compound, symmetry, functional, result
Ba3TiS4O, R3m, PBEsol+U, calculated lowest direct bandgap 2.145 eV
Ru2AgNi, P4mm, DFT-LDA, calculated energy gap 0.00 eV